First-principles data

At the r²SCAN level, CaVSiO5 (P21/c) shows a net magnetic moment of 0.00 μB/atom.